Computed values

cubic BN(110)/cubic C(110) heterostructure by r2SCAN+rVV10 with HSE06 band edges -> valence band discontinuity ΔE_v (positive if higher in BN) -1.71 eV, conduction band discontinuity ΔE_c (positive if higher in BN) -1.22 eV
rhombohedral ZnPtF6(01-12) on top of HfO2(010) (Pbca) by r2SCAN+rVV10 -> separation work 1.56 J m-2, minimum interfacial distance 1.93 Å, dipole-induced potential shift at the interface 1.25 eV
orthorhombic PbZrO3(001) on top of tetragonal ZnGa2Te4(001), coincidence cell 2 by r2SCAN+rVV10 -> separation work 1.00 J m-2, minimum interfacial distance 1.79 Å, dipole-induced potential shift at the interface -0.865 eV
orthorhombic BaCu2S2(001)/trigonal Te(10-10) heterostructure by r2SCAN+rVV10 with HSE06 band edges -> valence band discontinuity ΔE_v (positive if higher in BaCu2S2) -0.588 eV, conduction band discontinuity ΔE_c (positive if higher in BaCu2S2) 1.03 eV
tetragonal TiAlN2(001) [rock salt (100)]/orthorhombic BaI2(100) interface by r2SCAN+rVV10 with HSE06 band edges (remark: this method failed a lab check: a barrier's change between two metals on one substrate) -> Φ_Bn 0.211 eV, Φ_Bp 3.69 eV
YSi on GaSb(001) by r2SCAN -> interfacial energy γ -0.0523 J m-2
amorphous Al2O3/Mn3Co interface by r2SCAN (remark: a learned potential made the glass; this method failed a lab check: effective work function on HfO₂) -> effective metal work function 4.33 eV
cubic Mo3Ga(100) on top of tetragonal Ta5Ge3(110), coincidence cell 2 by r2SCAN+rVV10 -> separation work 4.73 J m-2, minimum interfacial distance 2.52 Å, work function difference (Mo3Ga minus Ta5Ge3) 0.0660 eV
hexagonal Na3P(10-11) on top of orthorhombic KO(110) by r2SCAN+rVV10 -> separation work 0.635 J m-2, minimum interfacial distance 2.23 Å, dipole-induced potential shift at the interface 1.03 eV
Pm-3m VTc(110) on R-3c Ba3W2O9(01-12) by r2SCAN+rVV10 -> minimum interfacial distance 1.96 Å, dipole-induced potential shift at the interface 1.78 eV
cubic Al(100)/rhombohedral ScAlCO(01-12) interface by r2SCAN+rVV10 with HSE06 band edges (remark: this method failed a lab check: a barrier's change between two metals on one substrate) -> Φ_Bn 0.504 eV, Φ_Bp 0.665 eV
cubic Pt(100) on top of cubic KCl(100) by r2SCAN+rVV10 (remark: this method failed a lab check: work of separation) -> separation work 0.578 J m-2